Calculations on PH2 adsorbed on the Mo (110) facet with optB88-vdW//rev-vdW-DF2 (remark: the same calculation in rev-vdW-DF2 missed its lab check) yield a formation energy ΔEf with respect to gaseous PH3 and H2 of -1.93 eV.

Calculations on adsorbed C atom on I-precovered Rh(111), I precoverage 6.0 × 10¹⁴ cm⁻² (A = 1.01 nm²) with RPBE//rev-vdW-DF2 (remark: the same calculation in rev-vdW-DF2 missed its lab check on clean surfaces) yield a formation energy ΔEf with respect to gaseous CH4 and H2 of 2.52 eV and a change in adsorption energy relative to the clean surface (positive = weaker binding) of 0.76 eV.

With HSE06 (relaxed in HSE06), we obtain for an interstitially incorporated O2 molecule in amorphous InGaZnO4 prepared by melt quenching at 3 K/ps (relative to gas-phase O2 with the Fermi level at the bottom of the conduction band, in the configuration beside a void that for defect charge 0 is triplet O2, one oxygen atom bonded to zinc at 2.43 Å and the other to no metal) (remark: a learned potential made the glass; not checked against measurements, and a related check on crystals missed; without dispersion; one site in one model; includes a lasting rearrangement of the glass) a formation energy in charge state 0 of 1.10 eV.

Calculations on Zr(CH3)2Cp adsorbed on Si-terminated ZrSi2(021) (axes c < a < b) with RPBE//rev-vdW-DF2 (remark: the same calculation in rev-vdW-DF2 missed its lab check) yield a formation energy, ΔE_form, using solid Zr, CH4 gas and H2 gas as references of 6.37 eV.

With r²SCAN+rVV10//rev-vdW-DF2, we obtain for CCHCH(C)O adsorbed on the Ir (211) facet (remark: the same calculation in rev-vdW-DF2 missed its lab check) a formation energy taking CH4(g), H2O(g) and H2(g) as reference states of 4.83 eV.

With hybrid DFT (HSE06), we obtain for fluorine interstitial defect in amorphous In-Ga-Zn oxide of metal composition In:Ga:Zn = 10:1:1 (fluoride site at q = -1, F–In bond lengths 2.16, 2.23 and 2.34 Å, EF at the CBM, referenced to ½F2) (remark: a learned potential made the glass; not checked against measurements; one site in one model) a formation energy in charge state -1 of -2.91 eV.

With optB88-vdW//rev-vdW-DF2, we obtain for SiH3* on acac-precovered NiSi(111) (mixed Ni–Si termination, 1.9 acac ligands/nm²) (1.54 nm² cell, acac: acetylacetonate) (remark: the same calculation in rev-vdW-DF2 missed its lab check on clean surfaces) a formation energy ΔEf with respect to gaseous SiH4 and H2 of -0.78 eV.

Calculations on cyclo[C(CH(CH3)2)CHCH2C(CH3)CHCH]* on Ru(10-11) with optB88-vdW//rev-vdW-DF2 (remark: the same calculation in rev-vdW-DF2 missed its lab check) yield a formation energy ΔEf with respect to gaseous CH4 and H2 of 5.80 eV.